Computed values

DFT (LDA) predicts that Ni3Pb4 [C2/m] (on the lattice of Ni3Sn4) has an electronic density of states near the Fermi level (within about 0.2 eV) of 0.486 states/eV per atom. DFT (PBEsol) gives Bi1 O6 Pt1 Tl1 [P312] (biaxially strained by +1.6% in the (10-10) plane) an electronic density of states near the Fermi level (within about 0.2 eV) of 0.207 states/eV per atom, a total energy per atom referenced to zero strain of 3.284 meV per atom and a mean in-plane normal stress in the tension-positive convention of 2.695 GPa. DFT (PBEsol) predicts that hexagonal Mn3Sn [P63/mmc] has an electronic density of states near the Fermi level (within about 0.2 eV) of 1.043 states/eV per atom, a spin polarisation of the electronic states near the Fermi level of 23.30 %, a shear modulus (VRH average) of 77.78 GPa, a modulus of elasticity (Hill average) of 202.8 GPa, a C11 of 277.3 GPa and a C12 of 129.9 GPa. N12 gives Ag3 Au1 La1 Si2 [Amm2] (remark: doubtful: the k-mesh, or the interpolation on it, may be too coarse) an electronic density of states near the Fermi level (within about 0.2 eV) of 0.338 states/eV per atom. r2SCAN+rVV10 predicts that Ga3 Ru7 [C2/m] has an electronic density of states near the Fermi level (within about 0.2 eV) of 0.736 states/eV per atom. OFR2 predicts that La2 Pt3 Sn4 Zn1 [P-4m2] (biaxially strained by -1.5% in the (001) plane) has an electronic density of states near the Fermi level (within about 0.2 eV) of 0.408 states/eV per atom. vdW-DF-cx predicts that NiCu3Al [I4mm] (at 5 GPa) has an electronic density of states near the Fermi level (within about 0.2 eV) of 0.425 states/eV per atom. BEEF-vdW gives ZnP2 [R3m] an electronic density of states near the Fermi level (within about 0.2 eV) of 0.348 states/eV per atom and a mean Fermi velocity ⟨vF⟩ of 8.796 10⁵ m/s. hybrid DFT (HSE06) gives Ba1 Ir1 Ni1 Si2 [I-4m2] (lattice fixed to that of BaPtIrSi2) an electronic density of states near the Fermi level (within about 0.2 eV) of 0.347 states/eV per atom. r2SCAN+SOC predicts that LaSn [Cmcm] (+4.5% shear strain between [100] and [010]) has an electronic density of states near the Fermi level (within about 0.2 eV) of 0.757 states/eV per atom and a mean Fermi velocity ⟨vF⟩ of 3.426 10⁵ m/s. As measured, unstrained CoO (Fm-3m) has an ordered moment of 3.8 μB (for Co, bulk). DFT (LDA) predicts that cubic CoO [Fm-3m] (biaxially strained by -0.8% in the (110) plane) (remark: not the ground state) has an electronic density of states near the Fermi level (within about 0.2 eV) of 1.997 states/eV per atom, a mean Fermi velocity ⟨vF⟩ of 1.608 10⁵ m/s, a spin polarisation of the electronic states near the Fermi level of -66.79 % and a maximum local spin moment of 2.130 μB. optB88-vdW predicts that Hf2 In1 Te4 [P2/m] has an electronic density of states near the Fermi level (within about 0.2 eV) of 0.411 states/eV per atom.